Simulation summary

MnScTi4Se12 in P-31m, element: Mg / r2SCAN+rVV10 / specific capacity Q at full Mg insertion 42 mAh/g